rev-vdW-DF2 predicts that the band of the Si-O stretch of OH bonded to Si (mixed with the motion of the slab's own bonds; the higher in wavenumber of 2 such; 2 modes per cell) at the reacting site after the step O-H* + Mo(NtBu)2(NMe2)2 → O-Mo(NtBu)2(NMe2)* + HNMe2 on α-cristobalite SiO2(101) slab bearing 4.9 single silanols (≡Si-OH) per square nanometer of surface (1.6 nm² cell) (remark: not checked against measurements; the product may have lower forms) has an infrared intensity (per cell, field normal to the surface) of 66 km/mol.